DFT results

diamond cubic silicon, germanium in an interstitial position, total magnetic moment 1 μB for q = +1 and 0 μB for q = 0, metastable configuration at q = +1 by HSE06 + one-dimensional multiphonon theory (remark: one charge is never the lowest (negative U); from an extrapolated curve; such values missed their lab check badly, and real capture can be far faster) -> direct multiphonon hole capture cross-section at 300 K, charge state 0 4.1e-14 cm², direct multiphonon hole capture cross-section at 150 K, charge state 0 6.5e-14 cm², direct multiphonon hole capture cross-section at 450 K, charge state 0 3e-14 cm², direct multiphonon rate coefficient for hole capture at T = 300 K into the defect with initial charge q = 0 6.4e-07 cm³/s, activation energy of the hole capture cross section near 300 K for charge state 0 -0.02 eV
monoclinic hafnium oxide, hydrogen in an interstitial position adjacent to fluorine in an interstitial position, total magnetization (μB): 0 for q = 0, 1 for q = -1 by r²SCAN + one-dimensional multiphonon theory with HSE06 coupling (remark: one charge is never the lowest (negative U); one charge would lose its carrier to a band; from an extrapolated curve; such values missed their lab check badly, and real capture can be far faster) -> direct MPE electron capture cross section at 300 K (initial charge 0) 1.2e-17 cm²
wurtzite GaN (P63mc), interstitial Ni, net spin 2 μB at charge +2 and 1 μB at charge +1 by HSE06 + one-dimensional multiphonon theory (remark: depends on where the coupling is taken; such values missed their lab check badly, and real capture can be far faster) -> direct multiphonon hole capture cross-section at 300 K, charge state +1 1.6e-16 cm², direct multiphonon hole capture cross-section at 150 K, charge state +1 2.5e-17 cm², direct multiphonon hole capture cross-section at 450 K, charge state +1 3.6e-16 cm², direct multiphonon rate coefficient for hole capture at T = 300 K into the defect with initial charge q = +1 1.6e-09 cm³/s, activation energy of the hole capture cross section near 300 K for charge state +1 0.06 eV
IGZO (P2/m, monoclinic), mercury substituting for gallium, cation-ordered cell, M = 1 μB at charge 0, M = 0 μB at charge -1 by HISS + one-dimensional multiphonon theory with HSE06 coupling (remark: such values missed their lab check badly, and real capture can be far faster) -> direct MPE electron capture cross section at 300 K (initial charge 0) 6.2e-21 cm²
4H-silicon carbide (P6$_3$mc, hexagonal), iron in an interstitial position, total magnetization (μB): 2 for q = 0, 1 for q = -1 by HISS + one-dimensional multiphonon theory with HSE06 coupling (remark: from an extrapolated curve; such values missed their lab check badly, and real capture can be far faster) -> direct MPE electron capture cross section at 300 K (initial charge 0) 8e-15 cm²
beta-silicon nitride (P6$_3$/m, hexagonal), rhodium in an interstitial position, total magnetization (μB): 1 for q = -2, 0 for q = -3 by r²SCAN + one-dimensional multiphonon theory with HSE06 coupling (remark: one charge is never the lowest (negative U); the same atoms are lower as another defect; the repulsion is overstated; such values missed their lab check badly, and real capture can be far faster) -> direct MPE electron capture cross section at 300 K (initial charge -2) 1.8e-19 cm²
monoclinic zirconia (P2$_1$/c, monoclinic), cobalt substituting for zirconium, total magnetization (μB): 4 for q = -1, 3 for q = -2 by HSE06 + one-dimensional multiphonon theory (remark: the host also self-traps holes; from an extrapolated curve; other routes probably dominate; depends on where the coupling is taken; such values missed their lab check badly, and real capture can be far faster) -> direct multiphonon hole capture cross-section at 300 K, charge state -2 1e-16 cm², direct multiphonon hole capture cross-section at 150 K, charge state -2 6e-17 cm², direct multiphonon hole capture cross-section at 450 K, charge state -2 2.6e-16 cm², direct multiphonon rate coefficient for hole capture at T = 300 K into the defect with initial charge q = -2 6.7e-10 cm³/s, activation energy of the hole capture cross section near 300 K for charge state -2 0.05 eV
HfZrO4 (Pc), Ga on Hf's site, net spin 2 μB at charge +1 and 1 μB at charge 0, in a metastable form at charge +1 by HSE06 + one-dimensional multiphonon theory (remark: the same atoms are lower as another defect; the host also self-traps holes; from an extrapolated curve; near or past the s-wave limit, so it only shows fast capture; such values missed their lab check badly, and real capture can be far faster) -> direct multiphonon hole capture cross-section at 300 K, charge state 0 3e-15 cm², direct multiphonon hole capture cross-section at 150 K, charge state 0 1.8e-15 cm², direct multiphonon hole capture cross-section at 450 K, charge state 0 3.9e-15 cm², direct multiphonon rate coefficient for hole capture at T = 300 K into the defect with initial charge q = 0 2.2e-08 cm³/s, activation energy of the hole capture cross section near 300 K for charge state 0 0.02 eV